Computed values

DFT (PBEsol) predicts that SrSnHgO2I2 in Cm (remark: doubtful) has an electron effective mass of 0.57 m_e.
GLLB-SC predicts that Mg2SeTe in R-3m has an electron effective mass of 0.29 m_e.
DFT-LDA gives LiYPtSi in F-43m an electron effective mass of 0.53 m_e.
mBJ gives ordered BaW0.5Mo0.5O4 in I-4 (remark: doubtful) an electron effective mass of 5.41 m_e.
DFT (PBEsol) gives LiOsSiTa in F-43m an electron effective mass of 0.33 m_e.
DFT (PBEsol) gives GaTe2Y in Amm2 (remark: doubtful: the gap is so narrow that the bands may be inverted) an electron effective mass of 0.10 m_e.
DFT (PBEsol) gives Ba2SiS4 in P21/m an electron effective mass of 0.90 m_e.
r2SCAN meta-GGA predicts that AsS3ScSe in P1 has an electron effective mass of 0.96 m_e.
HSE06 hybrid DFT predicts that Cu2NiO4Zr in P2/m has an electron effective mass of 0.67 m_e.
r2SCAN meta-GGA predicts that AuLi2NaO in P4/mmm has an electron effective mass of 0.33 m_e.
DFT (PBEsol) gives ordered Cd0.5Mg0.5S0.5Se0.5 in Pm an electron effective mass of 0.17 m_e.
r2SCAN+D3(BJ) predicts that InSiTe2S in C2 has an electron effective mass of 0.37 m_e.
WC predicts that ordered ZnS0.8Se0.2 in Cm has an electron effective mass of 0.15 m_e.
HSE06 hybrid DFT gives NbO6ScSr2 in Fm-3m an electron effective mass of 0.59 m_e.
r2SCAN meta-GGA predicts that Br2I2In2Pb in C2/m has an electron effective mass of 0.54 m_e.
r2SCAN+D3(BJ) gives ordered Si0.75Ge0.25S2 in P1 an electron effective mass of 1.00 m_e.